- Sr3PbS4 (Pm-3m): LDA (VWN) harmonic average of the effective mass of holes over crystal directions 0.146 m_e
- tetragonal CsGaTe$_2$ (P4$_2$/m): LDA harmonic average of the effective mass of holes over crystal directions 2.147 m_e, VRH shear modulus G 4.24 GPa, E$_{Hill}$ 11.39 GPa, total-energy difference E − E_C2/c 114.6 meV per atom, Poisson's ratio (Voigt–Reuss–Hill average) 0.344